{"formula": "Er₅Bi₃", "sg": "#62", "xc": "r²SCAN+rVV10", "density of states at the Fermi level with spin-orbit coupling [per eV per atom]": 0.67}
{"formula": "YPd₄Pt", "sg": "#12", "xc": "r2SCAN", "density of states at the Fermi level with spin-orbit coupling [per eV per atom]": 0.45}